DFT results

A surface C atom (bonded to 3 H, and to F of the adsorbate; 1.1 Å above the adsorbate-free surface's top heavy atom) beside reacted ClF3 (split into ClF (with no bond to the surface), CH3F (with CH3 from the slab, with no bond to the surface) and F (on Si)) on CH3-terminated α-cristobalite SiO2(101) (4.9 Si-CH3/nm²) (areal coverage of 0.61 per square nanometer) was studied in HSE06 ΔSCF on r2SCAN+rVV10 geometries (remark: its lab check passed, but had no case like this; other products may be lower), where its C 1s core-level binding energy (CLBE, from the surface's pre-adsorption vacuum level, aligned to one measured peak) equals 292.08 eV.